Computed values

TiAuIn intermetallic [F-43m]
functional: r²SCAN
Kurtz–Perry effective second-harmonic generation coefficient d_KP: 9.25 pm/V
largest nonlinear optical coefficient d with fundamental and second harmonic polarised in the same direction: 12.6 pm/V
refr. index: 4.973
Miller's rule coefficient Δ: 0.001 pm/V

ScAl3N4 [Cm]
functional: r²SCAN
Kurtz–Perry effective second-harmonic generation coefficient d_KP: 5.83 pm/V
largest nonlinear optical coefficient d with fundamental and second harmonic polarised in the same direction: 9.38 pm/V
Miller's rule coefficient Δ: 0.105 pm/V

C4H12AgNS5 [Cc]
functional: r²SCAN
Kurtz–Perry effective second-harmonic generation coefficient d_KP: 8.12 pm/V
largest nonlinear optical coefficient d with fundamental and second harmonic polarised in the same direction: 18.6 pm/V
Miller's rule coefficient Δ: 0.524 pm/V

Ag2GaSbSe4 [I-4]
functional: r²SCAN
Kurtz–Perry effective second-harmonic generation coefficient d_KP: 48.6 pm/V
largest nonlinear optical coefficient d with fundamental and second harmonic polarised in the same direction: 66.3 pm/V
Miller's rule coefficient Δ: 0.085 pm/V

La3Ga5SnO14 [P321]
functional: r²SCAN
Kurtz–Perry effective second-harmonic generation coefficient d_KP: 1.59 pm/V
largest nonlinear optical coefficient d with fundamental and second harmonic polarised in the same direction: 2.30 pm/V
Miller's rule coefficient Δ: 0.073 pm/V

Zn4Te3Se [P-43m]
functional: r²SCAN
Kurtz–Perry effective second-harmonic generation coefficient d_KP: 36.9 pm/V
largest nonlinear optical coefficient d with fundamental and second harmonic polarised in the same direction: 50.5 pm/V
refr. index: 2.744
Miller's rule coefficient Δ: 0.133 pm/V

Sr4SbPO [I4mm]
functional: r²SCAN
Kurtz–Perry effective second-harmonic generation coefficient d_KP: 4.15 pm/V
largest nonlinear optical coefficient d with fundamental and second harmonic polarised in the same direction: 5.65 pm/V
Miller's rule coefficient Δ: 0.022 pm/V

ZnIn3AsTe4 [P1]
functional: r²SCAN
Kurtz–Perry effective second-harmonic generation coefficient d_KP: 94.1 pm/V
largest nonlinear optical coefficient d with fundamental and second harmonic polarised in the same direction: 135 pm/V
Miller's rule coefficient Δ: 0.159 pm/V

LaTa7O19 [P-6c2]
functional: r²SCAN
Kurtz–Perry effective second-harmonic generation coefficient d_KP: 0.30 pm/V
largest nonlinear optical coefficient d with fundamental and second harmonic polarised in the same direction: 0.44 pm/V
Miller's rule coefficient Δ: 0.004 pm/V

BaCa(CO3)2 [P321]
functional: r²SCAN
Kurtz–Perry effective second-harmonic generation coefficient d_KP: 0.41 pm/V
largest nonlinear optical coefficient d with fundamental and second harmonic polarised in the same direction: 0.60 pm/V
Miller's rule coefficient Δ: 0.085 pm/V

BaV2O6 [C222]
functional: r²SCAN
Kurtz–Perry effective second-harmonic generation coefficient d_KP: 0.39 pm/V
largest nonlinear optical coefficient d with fundamental and second harmonic polarised in the same direction: 0.53 pm/V
Miller's rule coefficient Δ: 0.022 pm/V

Ag2AlSbS4 [P1]
functional: r²SCAN
Kurtz–Perry effective second-harmonic generation coefficient d_KP: 35.4 pm/V
largest nonlinear optical coefficient d with fundamental and second harmonic polarised in the same direction: 68.6 pm/V
Miller's rule coefficient Δ: 0.132 pm/V

Ba2NdAlO5 [P21]
functional: r²SCAN
Kurtz–Perry effective second-harmonic generation coefficient d_KP: 1.35 pm/V
largest nonlinear optical coefficient d with fundamental and second harmonic polarised in the same direction: 2.40 pm/V
Miller's rule coefficient Δ: 0.068 pm/V

CdGa4As4Se [R3m]
functional: r²SCAN
Kurtz–Perry effective second-harmonic generation coefficient d_KP: 106 pm/V
largest nonlinear optical coefficient d with fundamental and second harmonic polarised in the same direction: 148 pm/V
Miller's rule coefficient Δ: 0.110 pm/V

Sr2ZnSbAs [Cmc21]
functional: r²SCAN
Kurtz–Perry effective second-harmonic generation coefficient d_KP: 17.1 pm/V
largest nonlinear optical coefficient d with fundamental and second harmonic polarised in the same direction: 30.4 pm/V
Miller's rule coefficient Δ: 0.032 pm/V

TiFeRuSi (titanium iron ruthenium silicide) [F-43m]
functional: r²SCAN
Kurtz–Perry effective second-harmonic generation coefficient d_KP: 48.4 pm/V
largest nonlinear optical coefficient d with fundamental and second harmonic polarised in the same direction: 66.1 pm/V
refr. index: 5.113
Miller's rule coefficient Δ: 0.003 pm/V

Mg2InNbO6 (magnesium indium niobium oxide) [R3]
functional: r²SCAN
Kurtz–Perry effective second-harmonic generation coefficient d_KP: 3.44 pm/V
largest nonlinear optical coefficient d with fundamental and second harmonic polarised in the same direction: 6.14 pm/V
Miller's rule coefficient Δ: 0.107 pm/V

Ga5P3Te2S [Pmm2]
functional: r²SCAN
Kurtz–Perry effective second-harmonic generation coefficient d_KP: 54.0 pm/V
largest nonlinear optical coefficient d with fundamental and second harmonic polarised in the same direction: 80.4 pm/V
Miller's rule coefficient Δ: 0.100 pm/V

Ba2Al2O5 (barium aluminum oxide) [Imma]
functional: r²SCAN
Kurtz–Perry effective second-harmonic generation coefficient d_KP: 0.00 pm/V
largest nonlinear optical coefficient d with fundamental and second harmonic polarised in the same direction: 0.00 pm/V

Ag2MgGeO4 [I-4]
functional: r²SCAN
Kurtz–Perry effective second-harmonic generation coefficient d_KP: 23.8 pm/V
largest nonlinear optical coefficient d with fundamental and second harmonic polarised in the same direction: 32.5 pm/V
Miller's rule coefficient Δ: 0.779 pm/V

Zr2FePdBi2 intermetallic [I-42d]
functional: r²SCAN
Kurtz–Perry effective second-harmonic generation coefficient d_KP: 97.2 pm/V
largest nonlinear optical coefficient d with fundamental and second harmonic polarised in the same direction: 133 pm/V
Miller's rule coefficient Δ: 0.013 pm/V

SrAg2SiS4 [I222]
functional: r²SCAN
Kurtz–Perry effective second-harmonic generation coefficient d_KP: 2.38 pm/V
largest nonlinear optical coefficient d with fundamental and second harmonic polarised in the same direction: 3.25 pm/V
Miller's rule coefficient Δ: 0.022 pm/V

KZnSb (potassium zinc antimonide) [P-6m2]
functional: r²SCAN
Kurtz–Perry effective second-harmonic generation coefficient d_KP: 112 pm/V
largest nonlinear optical coefficient d with fundamental and second harmonic polarised in the same direction: 163 pm/V
Miller's rule coefficient Δ: 0.202 pm/V

Ba2As6O11 [P1]
functional: r²SCAN
Kurtz–Perry effective second-harmonic generation coefficient d_KP: 1.43 pm/V
largest nonlinear optical coefficient d with fundamental and second harmonic polarised in the same direction: 3.22 pm/V
Miller's rule coefficient Δ: 0.077 pm/V

Mg2ZrSnO6 (magnesium zirconium tin oxide) [R3]
functional: r²SCAN
Kurtz–Perry effective second-harmonic generation coefficient d_KP: 2.25 pm/V
largest nonlinear optical coefficient d with fundamental and second harmonic polarised in the same direction: 4.51 pm/V
Miller's rule coefficient Δ: 0.098 pm/V

YAgSe2 (yttrium silver selenide) [P212121]
functional: r²SCAN
Kurtz–Perry effective second-harmonic generation coefficient d_KP: 0.64 pm/V
largest nonlinear optical coefficient d with fundamental and second harmonic polarised in the same direction: 0.88 pm/V
Miller's rule coefficient Δ: 0.002 pm/V

Zn2SiO4 [I-42d]
functional: r²SCAN
Kurtz–Perry effective second-harmonic generation coefficient d_KP: 0.19 pm/V
largest nonlinear optical coefficient d with fundamental and second harmonic polarised in the same direction: 0.25 pm/V
Miller's rule coefficient Δ: 0.017 pm/V

α-SnSe [Pnma]
functional: r2SCAN+rVV10
Kurtz–Perry effective second-harmonic generation coefficient d_KP: 0.00 pm/V
largest nonlinear optical coefficient d with fundamental and second harmonic polarised in the same direction: 0.00 pm/V

Y3Si6N11 [P4bm]
functional: r²SCAN
Kurtz–Perry effective second-harmonic generation coefficient d_KP: 3.36 pm/V
largest nonlinear optical coefficient d with fundamental and second harmonic polarised in the same direction: 3.82 pm/V
Miller's rule coefficient Δ: 0.060 pm/V

half-Heusler TiIrAs
functional: r²SCAN
Kurtz–Perry effective second-harmonic generation coefficient d_KP: 153 pm/V
largest nonlinear optical coefficient d with fundamental and second harmonic polarised in the same direction: 210 pm/V
refr. index: 4.114
Miller's rule coefficient Δ: 0.038 pm/V

r-BN [R3m]
functional: r²SCAN
Kurtz–Perry effective second-harmonic generation coefficient d_KP: 10.0 pm/V
largest nonlinear optical coefficient d with fundamental and second harmonic polarised in the same direction: 14.4 pm/V
Miller's rule coefficient Δ: 0.415 pm/V

Ba2SnS4 (barium tin sulfide) [Ama2]
functional: r²SCAN
Kurtz–Perry effective second-harmonic generation coefficient d_KP: 10.2 pm/V
largest nonlinear optical coefficient d with fundamental and second harmonic polarised in the same direction: 15.4 pm/V
Miller's rule coefficient Δ: 0.200 pm/V